Simulation summary

When Al4Ga4SSe7 (space group P3m1, trigonal) (+4.5% biaxial strain in the (0001) plane, other dimensions held) is calculated with HSE06+D3, the calculated lowest direct band-gap energy E_dir is 1.096 eV, the strain energy is 34.97 meV per atom and the direction-averaged in-plane stress σ_ip (positive for tension) is 4.635 GPa. We ran HSE06 hybrid DFT on Pb2Ta2O7 (lead pyrotantalate) (space group Fd-3m, cubic) (on the lattice of Ca2Ta2O7) and found that its calculated lowest direct band-gap energy E_dir is 2.457 eV.